Simulation summary

When rhombohedral Ge3Si3N8 [R3] (sheared by +1.5% between the [0001] and [11-20] axes) is calculated with GGA-PBEsol (remark: doubtful), the direction-averaged hole mass mh (harmonic mean) is 1.281 m_e.
We ran GGA-PBEsol on rhombohedral GaSc3N4 [R-3m] and found that its direction-averaged hole mass mh (harmonic mean) is 0.655 m_e.
When trigonal Mg6S5Se [P3m1] (+1% (10-10) biaxial strain) is calculated with LDA, the direction-averaged hole mass mh (harmonic mean) is 0.629 m_e.
When Sc2AlN3 [Immm] (-0.5% biaxial strain in the (001) plane) is calculated with GGA-PBE, the direction-averaged hole mass mh (harmonic mean) is 0.393 m_e.
When trigonal dipotassium hexafluorotitanate [P-3m1] (sheared by +3% between the [11-20] and [1-100] axes) is calculated with GGA-PBEsol (remark: doubtful), the direction-averaged hole mass mh (harmonic mean) is 5.633 m_e.
We ran rev-vdW-DF2 on orthorhombic Mo3WS8 [Pmm2] and found that its direction-averaged hole mass mh (harmonic mean) is 0.757 m_e.
We ran GGA-PBE on Pb2SSe [R3m] and found that its direction-averaged hole mass mh (harmonic mean) is 0.602 m_e.
When tetragonal hafnium(IV) oxide (8 GPa) is calculated with LDA, the direction-averaged hole mass mh (harmonic mean) is 1.036 m_e.